{"compound": "SrSbO2Cl", "space_group": "Cmcm, no. 63", "method": "r2SCAN+rVV10", "cell volume per atom [Å³ per atom]": 18.4}
{"compound": "KAg2SbS4", "space_group": "I-42m, no. 121", "method": "r2SCAN+rVV10", "total magnetic moment per atom [μ_B/atom]": 0.00}
{"compound": "Ca5Au2Sb", "space_group": "I4/mcm, no. 140", "method": "r2SCAN+rVV10", "crystal elongation from the Wulff construction": 1, "degree of flatness of the equilibrium particle shape": 1.14, "Wulff area fraction of the main facet family [%]": 20, "weighted surface energy γ̄ (Wulff shape) [J/m^2]": 0.774, "nanoparticle formation energy (size 5 nm) [eV atom⁻¹]": -0.656, "equilibrium morphology sphericity": 0.98}
{"compound": "Hf2InN", "space_group": "P63/mmc, no. 194", "system": "dilute F solute", "method": "r2SCAN meta-GGA", "ΔH_sol(F on N site) [eV]": -1.68, "E_sol(F_N) at the solubility limit [eV]": 3.34, "volume change per F atom substituting for N [Å³]": 4.5}
{"compound": "Cu5Au", "space_group": "Cmmm, no. 65", "method": "r2SCAN meta-GGA", "total magnetic moment per atom [μ_B/atom]": 0.00}
{"compound": "LaInS3", "space_group": "Pnma, no. 62", "method": "DD-RSH-CAM with spin-orbit coupling", "calculated smallest vertical gap relative to the band gap Eg, both from DD-RSH-CAM [eV]": 0.22}
{"compound": "FeSi-type OsSi", "space_group": "P213, no. 198", "method": "r2SCAN+rVV10", "theoretical density [g cm⁻³]": 13.57, "energy above the lowest-energy combination of other phases [meV per atom]": -2, "atomisation energy per atom [eV atom⁻¹]": 7.08, "measured": "density 13.71 g/cm³ (FeSi type)"}
{"compound": "ScNbN2", "space_group": "P63/mmc, no. 194", "method": "r2SCANh", "enthalpy of formation [eV atom⁻¹]": -1.91}